Calculated properties

## ferroelectric Al<sub>2</sub>BaO<sub>4</sub>, wavelength: 193, thickness: 2000, diameter: 50, bias: 3, gap: HSE06, bands: semilocal
a photodiode's simulation (drift-diffusion, with HSE06's gap and AMSET on r2SCAN's bands) results
quantum efficiency at 193 nm: 27 %